Computed values

phonons alone in PBEsol, at 300 K predicts that HfTaCAs (No. 164) has a mean free path of electrons at 300 K of 22.0 nm. HSE06 gives AcBiO2Se (No. 8) a calculated band gap of 2.33 eV. r2SCAN predicts that FeO2 (No. 46) has a magnetic moment of 0.00 μB per atom. r2SCAN gives YAg2Cd (No. 225) a density of 8.29 g/cm³, an energy above competing phases of 2 meV/atom, a cohesive energy of 3.03 eV/atom and a states at Fermi level of 0.66 per eV per atom. r2SCAN gives Fe3Mo2S3 (No. 44) a formation energy of 0.01 eV per atom. Boltzmann transport at a constant relaxation time (r²SCAN's bands fitted to HSE06's, with spin-orbit coupling) predicts that K3Au3Sb2 (No. 166) (temperature: 600, bands: hse06, doping: 20) has a Seebeck coefficient with 10²⁰ holes per cm³ at 600 K from the bands alone of 231 μV/K, a conductivity mass with 10²⁰ holes per cm³ at 600 K of 0.68 mₑ, a complexity factor with 10²⁰ holes per cm³ at 600 K of 2.8, a peak power factor with holes at 600 K for 10 fs of 44.0 μW/(cm K²), a peak power factor with holes at 600 K for 10 fs along the best axis of 79.4 μW/(cm K²) and a ratio of the best axis's peak power factor with holes at 600 K to the worst axis's at that doping of 2.8. r2SCAN predicts that YRuSi3 (No. 107) has a formation energy of -0.69 eV per atom. r2SCAN predicts that PrNi2As2 (I4/mmm) has a volume of 16.7 Å³ per atom. r2SCAN predicts that FeZrS (No. 216) has an electronic permittivity of 19.40, a lowest optical vibration of 230 cm⁻¹, a highest vibration at Γ, with the longitudinal shift of 335 cm⁻¹, a largest principal refractive index of 4.40 and a mean Born charge of Fe of -6.08 e. DD-RSH-CAM with spin-orbit coupling predicts that SrSiP2 (No. 122) has a calculated band gap of 1.91 eV. r²SCAN+rVV10 gives Ta3SiC2S4 (No. 164) a magnetic moment of 0.00 μB per atom. r²SCAN+rVV10 gives KNa2PS4 (No. 31) a magnetic moment of 0.00 μB per atom.